{"compound": "cubic La3In2Ga3O12", "space_group": "Ia-3d", "method": "r²SCAN", "frequency of the highest phonon mode [1/cm]": 684, "phonon band centre [1/cm]": 327, "Debye temperature ΘD based on the mean phonon frequency ⟨ω⟩ [K]": 627, "largest frequency gap in the phonon band structure [1/cm]": 10, "vibrational zero-point energy [meV per atom]": 60.8, "gravimetric heat capacity at constant volume (298 K) [kJ/(kg K)]": 0.378}
{"compound": "orthorhombic LaNiB3O7", "space_group": "Cmme", "method": "r2SCAN+U", "frequency of the highest phonon mode [1/cm]": 1343, "frequency of the highest longitudinal optical (LO) mode at the Γ point [1/cm]": 1329, "phonon band centre [1/cm]": 566, "Debye temperature ΘD based on the mean phonon frequency ⟨ω⟩ [K]": 1085, "largest frequency gap in the phonon band structure [1/cm]": 0, "vibrational zero-point energy [meV per atom]": 105.2}
{"compound": "tetragonal LiZnPSe4", "space_group": "I-4", "method": "r2SCAN+rVV10", "frequency of the highest phonon mode [1/cm]": 462, "frequency of the highest longitudinal optical (LO) mode at the Γ point [1/cm]": 455, "phonon band centre [1/cm]": 201, "Debye temperature ΘD based on the mean phonon frequency ⟨ω⟩ [K]": 386, "largest frequency gap in the phonon band structure [1/cm]": 63, "vibrational zero-point energy [meV per atom]": 37.4}
{"compound": "Ca3B2N4", "space_group": "Pnnm", "method": "r²SCAN", "frequency of the highest phonon mode [1/cm]": 1827, "frequency of the highest longitudinal optical (LO) mode at the Γ point [1/cm]": 1823, "phonon band centre [1/cm]": 462, "Debye temperature ΘD based on the mean phonon frequency ⟨ω⟩ [K]": 887, "largest frequency gap in the phonon band structure [1/cm]": 612, "vibrational zero-point energy [meV per atom]": 86.0}
{"compound": "G-phase Zr6Co7Al16", "method": "r²SCAN", "frequency of the highest phonon mode [1/cm]": 402, "phonon band centre [1/cm]": 245, "Debye temperature ΘD based on the mean phonon frequency ⟨ω⟩ [K]": 471, "largest frequency gap in the phonon band structure [1/cm]": 23, "vibrational zero-point energy [meV per atom]": 45.6, "gravimetric heat capacity at constant volume (298 K) [kJ/(kg K)]": 0.458}
{"compound": "GeO2", "space_group": "Cc", "method": "r²SCAN", "frequency of the highest phonon mode [1/cm]": 1018, "frequency of the highest longitudinal optical (LO) mode at the Γ point [1/cm]": 1018}
{"compound": "rhombohedral PtS2", "space_group": "R-3m", "method": "r2SCAN+rVV10", "frequency of the highest phonon mode [1/cm]": 368, "phonon band centre [1/cm]": 252, "Debye temperature ΘD based on the mean phonon frequency ⟨ω⟩ [K]": 484, "largest frequency gap in the phonon band structure [1/cm]": 78, "vibrational zero-point energy [meV per atom]": 46.9, "gravimetric heat capacity at constant volume (298 K) [kJ/(kg K)]": 0.252}
{"compound": "durangite (NaAl(AsO4)F)", "method": "r²SCAN", "frequency of the highest phonon mode [1/cm]": 966, "frequency of the highest longitudinal optical (LO) mode at the Γ point [1/cm]": 966, "phonon band centre [1/cm]": 413, "Debye temperature ΘD based on the mean phonon frequency ⟨ω⟩ [K]": 792, "largest frequency gap in the phonon band structure [1/cm]": 180, "vibrational zero-point energy [meV per atom]": 76.8}